1. Sn2MnHf5 [I4/mcm]: r2SCAN average Hf Bader charge 1.02 e, average Mn Bader charge -1.71 e, average Sn Bader charge -1.70 e
2. ZnPt4Rh5 [Pmmm]: r2SCAN average Rh Bader charge 0.08 e, average Pt Bader charge -0.22 e, average Zn Bader charge 0.51 e
3. BiSbO3 [R-3]: r²SCAN+rVV10 average Bi Bader charge 1.91 e, average Sb Bader charge 1.91 e, average O Bader charge -1.28 e
4. ZrPuK2Te4 [P2/m]: r²SCAN+rVV10 average K Bader charge 0.78 e, average Pu Bader charge 1.51 e, average Zr Bader charge 1.73 e, average Te Bader charge -1.20 e
5. MnP4O11 [P-1]: r²SCAN+U average Mn Bader charge 1.66 e, average P Bader charge 3.88 e, average O Bader charge -1.56 e
6. AlGaCu2Se2S2 [C2]: r2SCAN average Cu Bader charge 0.48 e, average Ga Bader charge 1.18 e, average Al Bader charge 2.27 e, average Se Bader charge -1.03 e, average S Bader charge -1.17 e
7. U2MnRb2Se6 [C2/m]: r²SCAN+rVV10 average Rb Bader charge 0.81 e, average Mn Bader charge 1.21 e, average U Bader charge 1.96 e, average Se Bader charge -1.12 e
8. Li2Zr2Ni2GaAl [P-4m2]: r2SCAN average Li Bader charge 0.81 e, average Zr Bader charge 1.30 e, average Ni Bader charge -1.91 e, average Ga Bader charge -0.80 e, average Al Bader charge 0.39 e